formula	space group	method	result
orthorhombic Mg3Ag	Pmmn	DFT (r2SCAN)	mean atoms-in-molecules (AIM) basin volume for Mg 8.8 Å³; mean atoms-in-molecules (AIM) basin volume for Ag 52.9 Å³
monoclinic La2WCrC3	Cm	DFT (r2SCAN)	mean atoms-in-molecules (AIM) basin volume for La 21.0 Å³; mean atoms-in-molecules (AIM) basin volume for W 16.6 Å³; mean atoms-in-molecules (AIM) basin volume for Cr 11.4 Å³; mean atoms-in-molecules (AIM) basin volume for C 14.0 Å³
tetragonal Sr2ZrPt4Sn3	P-4m2	DFT (r2SCAN)	mean atoms-in-molecules (AIM) basin volume for Sr 19.1 Å³; mean atoms-in-molecules (AIM) basin volume for Zr 16.6 Å³; mean atoms-in-molecules (AIM) basin volume for Pt 28.1 Å³; mean atoms-in-molecules (AIM) basin volume for Sn 21.6 Å³
tetragonal ScIr4Al3	P4/mmm	DFT (r2SCAN)	mean atoms-in-molecules (AIM) basin volume for Sc 8.6 Å³; mean atoms-in-molecules (AIM) basin volume for Ir 22.7 Å³; mean atoms-in-molecules (AIM) basin volume for Al 4.6 Å³
monoclinic C8H7KO2Se	P21/c	r²SCAN+rVV10	mean atoms-in-molecules (AIM) basin volume for K 20.5 Å³; mean atoms-in-molecules (AIM) basin volume for H 6.5 Å³; mean atoms-in-molecules (AIM) basin volume for C 10.0 Å³; mean atoms-in-molecules (AIM) basin volume for O 15.7 Å³; mean atoms-in-molecules (AIM) basin volume for Se 37.1 Å³
trigonal Cm2SiI2	P-3m1	r²SCAN+rVV10	Bader basin volume averaged over Cm sites 22.1 Å³; mean atoms-in-molecules (AIM) basin volume for Si 31.9 Å³; mean atoms-in-molecules (AIM) basin volume for I 45.9 Å³
monoclinic AgAu7In2Bi2	C2/m	DFT (r2SCAN)	mean atoms-in-molecules (AIM) basin volume for Ag 15.5 Å³; mean atoms-in-molecules (AIM) basin volume for Au 21.9 Å³; mean atoms-in-molecules (AIM) basin volume for In 21.3 Å³; mean atoms-in-molecules (AIM) basin volume for Bi 27.2 Å³
tetragonal TbPd2Si2	I4/mmm	DFT (r2SCAN)	mean atoms-in-molecules (AIM) basin volume for Tb 16.6 Å³; mean atoms-in-molecules (AIM) basin volume for Pd 18.7 Å³; mean atoms-in-molecules (AIM) basin volume for Si 15.5 Å³
cubic ScRhIr6	Fm-3m	DFT (r2SCAN)	mean atoms-in-molecules (AIM) basin volume for Sc 8.4 Å³; mean atoms-in-molecules (AIM) basin volume for Rh 13.1 Å³; mean atoms-in-molecules (AIM) basin volume for Ir 15.8 Å³
triclinic C15H14O2S	P-1	r²SCAN+rVV10	mean atoms-in-molecules (AIM) basin volume for C 10.2 Å³; mean atoms-in-molecules (AIM) basin volume for H 6.3 Å³; mean atoms-in-molecules (AIM) basin volume for O 15.1 Å³; mean atoms-in-molecules (AIM) basin volume for S 25.2 Å³
K2CaSi2O5(CO3)	P6322	DFT (r2SCAN)	mean atoms-in-molecules (AIM) basin volume for K 18.9 Å³; mean atoms-in-molecules (AIM) basin volume for Ca 11.6 Å³; mean atoms-in-molecules (AIM) basin volume for Si 2.8 Å³; mean atoms-in-molecules (AIM) basin volume for C 3.5 Å³; mean atoms-in-molecules (AIM) basin volume for O 16.8 Å³
BaSr2CoO5	I4/mcm	r²SCAN+U	mean atoms-in-molecules (AIM) basin volume for Ba 22.9 Å³; mean atoms-in-molecules (AIM) basin volume for Sr 16.2 Å³; mean atoms-in-molecules (AIM) basin volume for Co 8.8 Å³; mean atoms-in-molecules (AIM) basin volume for O 14.8 Å³
hexagonal PtInGa	P-62m	DFT (r2SCAN)	mean atoms-in-molecules (AIM) basin volume for Pt 23.0 Å³; mean atoms-in-molecules (AIM) basin volume for In 17.0 Å³; mean atoms-in-molecules (AIM) basin volume for Ga 14.1 Å³
triclinic C20H20AsF6O4S12	P-1	r²SCAN+rVV10	mean atoms-in-molecules (AIM) basin volume for C 8.7 Å³; mean atoms-in-molecules (AIM) basin volume for H 5.9 Å³; mean atoms-in-molecules (AIM) basin volume for As 5.0 Å³; mean atoms-in-molecules (AIM) basin volume for O 12.8 Å³; mean atoms-in-molecules (AIM) basin volume for S 23.3 Å³; mean atoms-in-molecules (AIM) basin volume for F 16.0 Å³
orthorhombic SrYAuTe2Se	Cmcm	r²SCAN+rVV10	mean atoms-in-molecules (AIM) basin volume for Sr 19.9 Å³; mean atoms-in-molecules (AIM) basin volume for Y 15.8 Å³; mean atoms-in-molecules (AIM) basin volume for Au 25.0 Å³; mean atoms-in-molecules (AIM) basin volume for Te 39.4 Å³; mean atoms-in-molecules (AIM) basin volume for Se 29.5 Å³
FePd13	C2/m	DFT (r2SCAN)	mean atoms-in-molecules (AIM) basin volume for Fe 9.7 Å³; mean atoms-in-molecules (AIM) basin volume for Pd 15.6 Å³
orthorhombic CsLiPaS3	Cmcm	r²SCAN+rVV10	mean atoms-in-molecules (AIM) basin volume for Cs 37.2 Å³; mean atoms-in-molecules (AIM) basin volume for Li 3.4 Å³; mean atoms-in-molecules (AIM) basin volume for Pa 20.5 Å³; mean atoms-in-molecules (AIM) basin volume for S 34.2 Å³
EuSO4	Pnma	DFT (r2SCAN)	mean atoms-in-molecules (AIM) basin volume for Eu 18.1 Å³; mean atoms-in-molecules (AIM) basin volume for S 3.3 Å³; mean atoms-in-molecules (AIM) basin volume for O 13.8 Å³
orthorhombic C10H10BiN11	Cmc21	r²SCAN+rVV10	mean atoms-in-molecules (AIM) basin volume for Bi 19.9 Å³; mean atoms-in-molecules (AIM) basin volume for C 10.9 Å³; mean atoms-in-molecules (AIM) basin volume for N 14.3 Å³; mean atoms-in-molecules (AIM) basin volume for H 6.3 Å³
orthorhombic Fe2Pt5Ge	Pbam	DFT (r2SCAN)	mean atoms-in-molecules (AIM) basin volume for Fe 9.7 Å³; mean atoms-in-molecules (AIM) basin volume for Pt 17.2 Å³; mean atoms-in-molecules (AIM) basin volume for Ge 11.5 Å³
tetragonal Sr2Cu3InGa4	P-4m2	DFT (r2SCAN)	mean atoms-in-molecules (AIM) basin volume for Sr 18.6 Å³; mean atoms-in-molecules (AIM) basin volume for Cu 18.6 Å³; mean atoms-in-molecules (AIM) basin volume for In 23.4 Å³; mean atoms-in-molecules (AIM) basin volume for Ga 20.6 Å³
triclinic C16H13ClO2S	P-1	r²SCAN+rVV10	mean atoms-in-molecules (AIM) basin volume for C 10.2 Å³; mean atoms-in-molecules (AIM) basin volume for H 6.2 Å³; mean atoms-in-molecules (AIM) basin volume for O 16.1 Å³; mean atoms-in-molecules (AIM) basin volume for S 16.1 Å³; mean atoms-in-molecules (AIM) basin volume for Cl 28.4 Å³
cubic CoSi64	P-43m	DFT (r2SCAN)	mean atoms-in-molecules (AIM) basin volume for Co 12.6 Å³; mean atoms-in-molecules (AIM) basin volume for Si 20.0 Å³
hexagonal Na3P	P63/mmc	DFT (r2SCAN)	mean atoms-in-molecules (AIM) basin volume for Na 11.3 Å³; mean atoms-in-molecules (AIM) basin volume for P 58.3 Å³